First-principles data

| Crystal | Space group | System | Method | Remark | Result |
|---|---|---|---|---|---|
| rhombohedral Bi8Te3 | R-3m | - | r2SCAN+rVV10 | - | crystal density 8.85 g/cm3; ΔE vs. competing phases 6 meV per atom; cohesive energy 2.66 eV atom⁻¹; D(EF) 0.06 per eV per atom |
| tetragonal SnGa4As2Te(103) slab | I-42m | - | r2SCAN+rVV10 | - | IP 4.79 eV |
| monoclinic In15BSb16 | Cm | - | r2SCAN+rVV10 | - | E_form -0.13 eV atom⁻¹ |
| cubic CrSr16Ge15O48 | Fm-3m | - | r2SCANh | the magnetic order is undecided | total magnetic moment per atom 0.03 μ_B/atom |
| monoclinic Ga2InAs3 | Cc | - | r2SCAN+rVV10 | - | incompressibility 69 GPa |
| tetragonal GeSi2S6 | I-42d | - | HSE06 | - | theoretical min. direct gap 3.98 eV |
| CeZnSbO | P4/nmm | (102) surface | r²SCAN | - | molecular NH3 adsorption energy (DFT, r2SCAN) -0.77 eV |
| β′-ZnAg(210) slab | Pm-3m | - | r²SCAN | - | WF 4.39 eV |